DFT results

Formula  Space group  System  experimental value  Theory  Remark  Result
caesium tungstate (Cs2WO4)  #12  (40-1) face  -  r²SCAN  -  γ_surf 0.19 J m⁻²
Bi4Al3InNa2K2Sb12  #6  -  -  r2SCAN+rVV10  -  shear modulus G 15 GPa; Young's modulus 38 GPa
TaSb3O8  #2  -  -  r2SCAN+rVV10  -  ρ_calc 7.17 g/cc; energy above the convex hull of competing phases 2 meV per atom; E_coh per atom 5.31 eV per atom
pyrite-type PbO2  Pa-3  -  PbO2 (β, P42/mnm): optical gap 1.7 eV  HSE06  -  theoretical energy band gap 0.00 eV
ZnNiY2  #225  (331) face, no spin  -  r²SCAN  -  γ_surf 1.18 J m⁻²
Ge3P5  #12  -  -  HSE06  -  ΔHf -0.02 eV per atom
bismuth scandium oxide (BiScO3)  #148  carriers: electrons  -  HSE06 with spin-orbit coupling where it matters, at 300 K  -  m*_DOS,e (HSE06) 1.53 m_0
silicon diphosphate (SiP2O7)  #176  -  -  a calculation of effective masses (r2SCAN on HSE06's structure, without spin-orbit coupling)  -  splitting between the top two valence bands at the VBM 0.00 eV
Ca4CoHf5Ti5TaO28  P1  -  -  r2SCAN+rVV10  -  ΔHf -3.46 eV per atom
IrW2B6  #63  (110) face  -  r²SCAN  -  work function φ 4.88 eV
SnCd3Cu9Bi3S13  #146  -  -  HSE06  -  theoretical direct band gap 2.03 eV; ρ_calc 5.62 g/cc; energy above the convex hull of competing phases 22 meV per atom
PdRh2Si  #62  (011) face  -  r²SCAN  -  work function φ 4.87 eV
BiTlRh2Zr2Li2  #122  -  -  r²SCAN  -  shear modulus G 55 GPa; Young's modulus 144 GPa
KSbO5H4  #2  -  -  HSE06  -  theoretical direct band gap 5.27 eV
Nb3TeIBr3Cl3  #164  -  -  r²SCAN  -  high-frequency dielectric constant ε∞ (r2SCAN) 6.22
tetragonal strontium titanium oxide  #140  -  -  Meep, on r2SCAN with the gap of HSE06  -  efficiency of one zone of a flat lens at a wavelength of 532 nm 48 %
BeGeN2  #33  (320) face  -  r2SCAN+rVV10  may be polar  γ_surf 2.60 J m⁻²
Sc3PbTe6  #148  (01-18) face  -  r²SCAN  -  γ_surf 0.30 J m⁻²
ScRuGe  P-62m  -  -  r²SCAN  -  volume 16.1 Å³ per atom
Mo8Cr3N12  #162  -  -  r²SCAN  -  ρ_calc 8.12 g/cc; energy above the convex hull of competing phases 131 meV per atom; E_coh per atom 5.43 eV per atom; N(EF) 0.20 per eV per atom
Ag3K2CsP2  #166  -  -  r2SCAN+rVV10  -  shear modulus G 16 GPa; Young's modulus 40 GPa
Pb2Li7  #164  -  -  r²SCAN  -  magnetic moment 0.00 μB/atom
Be4ZnTe5  #160  -  -  r2SCAN+rVV10  -  ΔHf -0.46 eV per atom
yttrium trichloride (YCl3)  #167  -  -  r²SCAN  -  magnetic moment 0.00 μB/atom